Calculations on C on the O site complexed with Ba on the Hf site (C_O–Ba_Hf) in monoclinic hafnium dioxide (charge +1, spin 1/2, on the O site with 3 Hf at a mean 2.08 Å, about C1 symmetry, nucleus: Hf with 7 O at 2.01 to 2.25 Å, 3.15 Å from the atom with the most spin) with r2SCAN on HSE06 geometries (remark: this charge is never the stable one; the isotropic part lacks core polarization) yield an isotropic ¹⁷⁷Hf hyperfine coupling a of 33.6 MHz and an axial ¹⁷⁷Hf hyperfine coupling b (A∥ = a + 2b) of 2.02 MHz.